Simulation summary

vdW-DF2 predicts that La₃AuO₆ (P2/m) has an E_f of -3.11 eV/atom. r2SCAN gives Pb₃Ge₆C (R3m) (remark: doubtful: it includes the strain energy of another functional's geometry) an E_f of 0.48 eV/atom. MACE-MPA-0 (machine-learned potential) predicts that MoFe₃B₄ (P1̄) has an E_f of -0.33 eV/atom. MACE-MPA-0 (machine-learned potential) gives Ag3PSe4 (P-43m) an E_f of -0.09 eV/atom. MACE-MPA-0 (machine-learned potential) gives Ni₂AuBi (F4̄3m) an E_f of 0.31 eV/atom. PBEsol+D3(BJ) predicts that ordered Hg₀.₅Zn₀.₅S₀.₇₅Te₀.₂₅ (P4mm) (remark: doubtful: it includes the strain energy of another functional's geometry) has an E_f of -0.27 eV/atom. LAK predicts that ordered Zr₀.₈Ti₀.₂O (C2/m) (remark: doubtful: it includes the strain energy of another functional's geometry) has an E_f of -2.67 eV/atom. SevenNet-0 (machine-learned potential) gives ordered In₀.₆Ga₀.₄As₀.₂Sb₀.₈ (Imm2) an E_f of -0.14 eV/atom. PBEsol gives Rb₄ZnCdPbSn (Cm) an E_f of -0.14 eV/atom. vdW-DF2 gives HgAl₄Sb₄Te (R3m) (remark: doubtful: it includes the strain energy of another functional's geometry) an E_f of -0.29 eV/atom. PET-OMat-S (machine-learned potential) gives Ba2PdCu3Ga4 (P-4m2) (remark: doubtful: it relaxed to a cell whose proportions differ from the given one's by over 8%) an E_f of -0.32 eV/atom. SOGGA predicts that Ir₃AgCu₄ (Cm) (remark: doubtful: it includes the strain energy of another functional's geometry) has an E_f of 0.22 eV/atom. optB88-vdW predicts that Pb₄GeSe₅ (I4) (remark: doubtful: it includes the strain energy of another functional's geometry) has an E_f of -0.54 eV/atom. rev-vdW-DF2 gives ordered HfSe₀.₂₅S₀.₇₅Te (Cm) an E_f of -1.21 eV/atom. SevenNet-l3i5 (machine-learned potential) gives Fe3Co3Pt2 (Fmmm) an E_f of -0.16 eV/atom. r2SCAN predicts that MgSn₅S₆ (C2/m) has an E_f of -0.58 eV/atom.